Computed values

1. Nb3O8Ti (Pmmm, no. 47): DFT (LDA) (remark: doubtful: it includes the strain energy of another functional's geometry) E_f -3.1 eV/atom
2. RaNiCl6 (R-3m): BEEF-vdW E_f -1.3 eV/atom
3. Al2In3P2Sb3 (R3m, no. 160): DFT-PBEsol E_f -0.1 eV/atom
4. CdZn7S6Se2 (P3m1): DFT (LDA) (remark: doubtful: it includes the strain energy of another functional's geometry) E_f -0.7 eV/atom